CuInSnTe4 [I-4] by vdW-DF-cx (remark: doubtful: it includes the strain energy of another functional's geometry) => E_f -0.13 eV per atom
Li4Mg2ZnCdAs4 [I-42m] by MACE-MPA-0 (machine-learned potential) => E_f -0.61 eV per atom
HfThF8 [I-4m2] by PBEsol => E_f -3.89 eV per atom
HfTeH2 [R-3m] by r2SCAN+D3(BJ) => E_f -0.63 eV per atom
AuAl [Pm-3m] by RPA@r2SCAN => E_f -0.23 eV per atom [expt.: AuAl (phase not stated): formation enthalpy -18.5 kcal/mol (298 K)]
CsRbH2Br4 [I422] by PBEsol+D3 => E_f -1.30 eV per atom
Ca2La4Hf2ON [I4/mmm] by r2SCAN => E_f -0.61 eV per atom
ScSbCr2O6 [R3] by r2SCAN (remark: not the ground state) => E_f -2.39 eV per atom
NaLiBe2As2 [P-3m1] by PET-OMAD-S (machine-learned potential) => E_f -0.40 eV per atom
SrCaHgF6 [Imm2] by HSE06 (remark: doubtful: it includes the strain energy of another functional's geometry) => E_f -3.21 eV per atom
CaMg3Sc2Ag6 [I4mm] by GAM => E_f -0.08 eV per atom
Ge3S3Se2Te [P3m1] by vdW-DF3-opt2 => E_f -0.19 eV per atom
VFePt2 [P4/mmm] by WC (remark: doubtful: it includes the strain energy of another functional's geometry) => E_f -0.41 eV per atom
CsBaP [P4/nmm] by PBEsol => E_f -0.68 eV per atom
Na4Au2PSb [Amm2] by HSE06 => E_f -0.50 eV per atom
ReFeB2 [Amm2] by HSE06 (remark: doubtful) => E_f -0.18 eV per atom
Rb2PbCd2Te4 [C2/m] by r2SCAN => E_f -0.84 eV per atom
Sn5STe4 [C2/m] by AM05 (remark: doubtful: it includes the strain energy of another functional's geometry) => E_f -0.27 eV per atom
CaLiIn5 [P4/mmm] by PBEsol => E_f -0.27 eV per atom
Ta3Mo5 [P4/mmm] by r2SCAN => E_f -0.19 eV per atom
Nb3N [R-3c] by PBEsol => E_f -0.73 eV per atom
V4Ir6AlIn [I4/mmm] by HSE06 => E_f -0.58 eV per atom
K5ClI4 [Immm] by rev-vdW-DF2 => E_f -1.82 eV per atom
SbTe [I4/mmm] by r2SCAN => E_f 0.03 eV per atom